| Compound | System | Method | Remark | Result |
|---|---|---|---|---|
| non-crystalline InGaZnO4 formed by cooling at 270 kelvin per picosecond | Ga atom (neighbours O at 1.83, 1.85, 1.87 and 1.93 Å; nearest metal Zn at 3.19 Å; 2.29 Å from the defect) at interstitial H (charge 0; as H on metal; nearest metals Zn at 1.8 Å, Ga at 2.3 Å, Zn at 2.4 Å, Ga at 2.5 Å and Ga at 3.3 Å) | HSE06 on r2SCAN geometries | a learned potential made the glass; the structure isn't a minimum in HSE06; this method's Ga and In couplings were 30 to 70% too small in two measured radicals; the isotropic part lacks core polarization; this form is never the stable one in HSE06 | isotropic hyperfine coupling a_iso of gallium-69 -59.5 MHz; ⁶⁹Ga hyperfine tensor principal component with the smallest absolute value -57.6 MHz; intermediate-magnitude principal value of the ⁶⁹Ga hyperfine tensor -59.7 MHz; principal value of A(⁶⁹Ga) with the largest magnitude -61.3 MHz |
| near-interfacial V_O in an amorphous HfO2/InGa3Zn2O8 bilayer, both layers amorphous | 0.7 Å into the amorphous InGa3Zn2O8 from interface 2, at a site bonded to 1 Ga + 1 Hf + 1 Zn | hybrid DFT (HSE06) | one site in one model; one charge is only metastable; the glass itself may hold the carrier; not converged with the cell's size; a lower structure may be missing; this method missed its lab check | Et − Ev (+2/0), a-InGa3Zn2O8 3.26 eV; thermodynamic transition level (+2/0), energy below the conduction band minimum of amorphous InGa3Zn2O8 -0.40 eV; Et − Ev (+2/0), a-HfO2 3.17 eV; thermodynamic transition level (+2/0), energy below the conduction band minimum of amorphous HfO2 2.38 eV |
| gas-phase reaction Ta(OH)5 → Ta(OH)4 + OH | - | PBE0-D3(BJ) | not checked against measurements | DH_298 (bond dissociation enthalpy) 456.5 kJ mol⁻¹; ΔS of reaction at T = 298 K and p = 1 bar 164 J/(mol K) |
| the gas-phase reaction MoOF4 + Si(OH)(OSiH3)3 → Mo(OSi(OSiH3)3)(OH)F4 | second reactant: a molecular model of a lone silanol; surface modeled: silica | r2SCAN-D4//ωB97X-D3(BJ) | not checked against measurements | molar reaction enthalpy ΔrH at T = 298 K -8.0 kJ mol⁻¹ |